{"compound": "KBiHf2O6", "space_group": "Pmm2", "system": "+3% uniaxial strain along [100]", "method": "DFT-PBE", "mean electron effective mass [electron masses]": 1.43}
{"compound": "Nb2O5", "space_group": "Pbam", "method": "DFT-PBE", "mean electron effective mass [electron masses]": 1.00, "lab value": "Nb2O5 (phase not stated): electron mass = 3 m_e (density-of-states)"}